the CH3C(O)NCH/Rh(111) adsorption system was studied in rev-vdW-DF2 (remark: this method missed its lab check; some starts fell apart, so it may be short-lived), where its ΔEf [CH4(g)/NH3(g)/H2O(g)/H2(g) reference] equals 3.09 eV.